At the RPBE level, YMnCo in Imma shows a DOS within ~0.4 eV of E<sub>F</sub> of 1.041 states/eV per atom, a spin polarisation of the electronic states near the Fermi level of -9.35 % and a max. atomic spin moment m<sub>s</sub> of 2.368 μB.
According to LDA, PdPtAu2 in P-6m2 (4 + 4 superlattice) has a DOS within ~0.4 eV of E<sub>F</sub> of 0.641 states/eV per atom.
According to PBEsol, W<sub>3</sub>Re in P2/m, monoclinic has a DOS within ~0.4 eV of E<sub>F</sub> of 0.685 states/eV per atom.
According to revPBE, TaMoW<sub>6</sub> in R-3m, rhombohedral (1:1 superlattice) has a DOS within ~0.4 eV of E<sub>F</sub> of 0.435 states/eV per atom.
At the PW91 level, NbMoN<sub>2</sub> in P-3m1, trigonal shows a DOS within ~0.4 eV of E<sub>F</sub> of 0.403 states/eV per atom.
At the r2SCAN+rVV10 level, YIrMg in Imma, orthorhombic shows a DOS within ~0.4 eV of E<sub>F</sub> of 0.526 states/eV per atom.
According to optB88-vdW, TiVGe<sub>2</sub>Si<sub>2</sub> in F222, orthorhombic (1:1 superlattice) has a DOS within ~0.4 eV of E<sub>F</sub> of 0.417 states/eV per atom.
According to PBEsol, Ti<sub>4</sub>AlGaC<sub>2</sub> in P-6m2, hexagonal (1:1 superlattice) has a DOS within ~0.4 eV of E<sub>F</sub> of 0.385 states/eV per atom.
At the r2SCAN level, Ru4Zn2SnGe in P4/mmm (3 + 3 superlattice) shows a DOS within ~0.4 eV of E<sub>F</sub> of 0.902 states/eV per atom.
At the r2SCAN level, LiSc in P4/mmm, tetragonal (1:1 superlattice) shows a DOS within ~0.4 eV of E<sub>F</sub> of 1.129 states/eV per atom.
At the LAK level, TiMo<sub>2</sub>RuCN in Imm2, orthorhombic (1:1 superlattice) shows a DOS within ~0.4 eV of E<sub>F</sub> of 0.492 states/eV per atom.
According to PBE, Nb<sub>6</sub>IrAu in P-4m2, tetragonal (2:2 superlattice) has a DOS within ~0.4 eV of E<sub>F</sub> of 0.959 states/eV per atom.
At the PBEsol level, Ni<sub>4</sub>PtGeSi<sub>2</sub> in Pmm2, orthorhombic (1:1 superlattice) (remark: doubtful: the average over energy may be far from the value at the Fermi level itself, and can even change the other way) shows a DOS within ~0.4 eV of E<sub>F</sub> of 0.603 states/eV per atom.
According to RPBE+D3, gold (remark: doubtful) has a DOS within ~0.4 eV of E<sub>F</sub> of 0.293 states/eV per atom.
According to PBE, Ti<sub>2</sub>PdZn in P4/mmm, tetragonal has a DOS within ~0.4 eV of E<sub>F</sub> of 1.096 states/eV per atom.
At the revPBE level, TaVN2 in Imm2 shows a DOS within ~0.4 eV of E<sub>F</sub> of 0.139 states/eV per atom.